| Formula | System | Functional | Remark | Result |
|---|---|---|---|---|
| amorphous Si3N4 with 4.3 NH2 and 4.3 NH per nm² | MoOF4 adsorbed on a full inhibitor layer of acetylacetone (enol) (bound by Hacac + NH2* → C5H7O2* + NH3; 3.4 per nm²), 1.16 nm² cell, gas at 10 Pa | transition-state theory on r2SCAN+rVV10 | not checked against measurements; one patch of a glass that a learned potential made; the slab has a lower form; with estimated vibrations | log10(equilibrium coverage) of the molecularly adsorbed species at 400 °C, as a fraction of sites and with reactions neglected -2.7 |
| a-SiO₂ with an OH site density of 4.1 sites/nm² | MoO2Cl2 adsorbed on a full inhibitor layer of pinacolborane (bound by HBpin + H* → BC6H12O2* + H2; 2.8 per nm²), less one molecule per cell,, cell footprint 1.45 nm², gas pressure set to 10 Pa | transition-state theory on HSE06-D3(BJ)//r2SCAN+rVV10 | not checked against measurements; one patch of a glass that a learned potential made; the slab has a lower form; with estimated vibrations | log10(equilibrium coverage) of the molecularly adsorbed species at 400 °C, as a fraction of sites and with reactions neglected -7.6 |
| bare Mo(110) | bis(ethylcyclopentadienyl)ruthenium adsorbed, 1.12 nm² cell, gas at 10 Pa | transition-state theory on optB88-vdW//r2SCAN+rVV10 | not checked against measurements; the adsorbed molecule has a nearly broken bond | log10(equilibrium coverage) of the molecularly adsorbed species at 250 °C, as a fraction of sites and with reactions neglected 0.0 |
| amorphous HfO2 with 6.7 OH per nm² | 1,3-dimethylimidazol-2-ylidene adsorbed, 1.19 nm² cell, gas at 10 Pa | transition-state theory on optB88-vdW//r2SCAN+rVV10 | not checked against measurements; one patch of a glass that a learned potential made | log10(equilibrium coverage) of the molecularly adsorbed species at 250 °C, as a fraction of sites and with reactions neglected 0.0 |
| clean tungsten (110) surface | Si2Cl6 adsorbed on a full inhibitor layer of aniline (bound by aniline → C6H6N* + ½ H2; 2.0 per nm²), cell footprint 1.48 nm², gas pressure set to 10 Pa | transition-state theory on optB88-vdW//r2SCAN+rVV10 | not checked against measurements; with estimated vibrations | log10(equilibrium coverage) of the molecularly adsorbed species at 400 °C, as a fraction of sites and with reactions neglected 0.0 |
| a-Ta₂O₅ with an OH site density of 4.7 sites/nm² | tricarbonyl(2,3-dimethylbutadiene)ruthenium adsorbed, cell footprint 1.27 nm², gas pressure set to 10 Pa | transition-state theory on optB88-vdW//r2SCAN+rVV10 | not checked against measurements; one patch of a glass that a learned potential made; the slab has a lower form | log10(equilibrium coverage) of the molecularly adsorbed species at 250 °C, as a fraction of sites and with reactions neglected -2.5 |
| monoclinic ZrO₂(1̄11), hydroxylated (4.5 bridging OH per nm²) | tetrakis(dimethylamido)hafnium adsorbed on a full inhibitor layer of aniline (bound by aniline + OH* → C6H6N* + H2O; 2.3 per nm²), less one molecule per cell,, cell footprint 1.33 nm², gas pressure set to 10 Pa | transition-state theory on ωB97M-V//r2SCAN+rVV10 | not checked against measurements; with estimated vibrations | log10(equilibrium coverage) of the molecularly adsorbed species at 250 °C, as a fraction of sites and with reactions neglected -3.8 |
| a-Al₂O₃ with an OH site density of 7.2 sites/nm² | MoCl5 adsorbed on a full inhibitor layer of benzotriazole (bound by benzotriazole + OH* → C6H4N3* + H2O; 3.6 per nm²), cell footprint 1.11 nm², gas pressure set to 10 Pa | transition-state theory on r2SCAN+rVV10 | not checked against measurements; one patch of a glass that a learned potential made; the slab has a lower form; with estimated vibrations | log10(equilibrium coverage) of the molecularly adsorbed species at 400 °C, as a fraction of sites and with reactions neglected -8.2 |
| bare TiN(100) | bis(tert-butylimido)bis(dimethylamido)molybdenum adsorbed, 1.78 nm² cell, gas at 10 Pa | transition-state theory on optB88-vdW//r2SCAN+rVV10 | not checked against measurements | log10(equilibrium coverage) of the molecularly adsorbed species at 250 °C, as a fraction of sites and with reactions neglected 0.0 |
| clean copper (111) surface | chlorotrimethylsilane adsorbed, cell footprint 0.88 nm², gas pressure set to 10 Pa | transition-state theory on optB88-vdW//r2SCAN+rVV10 | not checked against measurements | log10(equilibrium coverage) of the molecularly adsorbed species at 250 °C, as a fraction of sites and with reactions neglected -6.9 |
| clean ruthenium (0001) surface | H2O adsorbed on a full inhibitor layer of acetic acid (bound by AcOH → C2H3O2* + ½ H2; 7.6 per nm²), cell footprint 1.57 nm², gas pressure set to 10 Pa | transition-state theory on r2SCAN+rVV10 | this method missed its lab check on layers' densities and losses; includes a rearrangement of the surface | log10(equilibrium coverage) of the molecularly adsorbed species at 250 °C, as a fraction of sites and with reactions neglected -6.6 |
| Si(100)-(2×1):Cl with one Cl per dimer atom | SiH4 adsorbed, cell footprint 1.18 nm², gas pressure set to 10 Pa | transition-state theory on ωB97M-V//r2SCAN+rVV10 | not checked against measurements | log10(equilibrium coverage) of the molecularly adsorbed species at 250 °C, as a fraction of sites and with reactions neglected -8.1 |